{"formula": "AlCu3", "sg": "Pmmn, no. 59", "case": "isolated [100] nanowire with a diameter of 0.76 nm, made, with a the shorter of a and b, 16 atoms per period, composition Al4Cu12, 300 K, current flowing along the wire", "xc": "r2SCAN", "remark": "not checked against measurements", "ballistic conductance G_b [G₀]": 5.07, "ballistic electrical conductance divided by cross-section area [×10¹⁵ S/m²]": 0.854, "conductance per unit cross section relative to bulk in the ballistic limit": 0.813, "σ/σ_bulk (same constant τ)": 0.762}
{"formula": "amorphous Ga-Zn oxide (Ga:Zn = 2:1)", "case": "O atom (neighbours Ga at 1.89 Å (which has 4 O), Ga at 1.95 Å (5 O), Ga at 1.98 Å (5 O); 3.2 Å from the defect) at an O vacancy holding one H (charge 0; as H on metal; the missing O was bonded to 2 Ga and 1 Zn; nearest metals Zn at 1.7 Å, Ga at 1.8 Å, Ga at 2.2 Å, Zn at 3.8 Å and Zn at 3.8 Å)", "xc": "r2SCAN", "remark": "not checked against measurements; a learned potential made the glass; the structure isn't a minimum in HSE06; it may ionize in a larger cell; this form is never the stable one in HSE06", "¹⁷O a_iso [MHz]": -74.3, "principal value of A(¹⁷O) with the smallest magnitude [MHz]": -63.6, "¹⁷O hyperfine tensor eigenvalue of second-largest magnitude [MHz]": -63.8, "¹⁷O hyperfine coupling A_zz (largest-magnitude principal value) [MHz]": -95.4}
{"formula": "amorphous phase of Y2Si2O7", "case": "one Ar atom, energetically preferred site in one glass model, centered 2.46 Å from the nearest atom of the unperturbed network, closest approach Ar–O at 2.72 Å", "xc": "r2SCAN+rVV10", "remark": "not checked against measurements; a learned potential made the glass; bonds of the glass change", "incorporation energy E_inc (free-gas reference, negative means bound) [eV]": 0.70, "solution-energy zero-point correction ΔE_ZPE [eV]": 0.03}
{"formula": "surface reaction Ta(CH3OH)(CH3O)4(NH)* → Ta(CH3O)4(NH)* + CH3OH* on the N termination of ε-phase TaN(10-11)", "xc": "r2SCAN+rVV10//rev-vdW-DF2", "remark": "this method puts whole depositions too far uphill", "reaction energy for separately adsorbed reactants and products [eV]": -1.42}